According to r²SCAN+rVV10 shifted to the HSE06 gap, KSnSb in No. 186 has a refractive index at 589 nm (across c) of 4.83 and a refractive index at 589 nm (along c) of 3.41.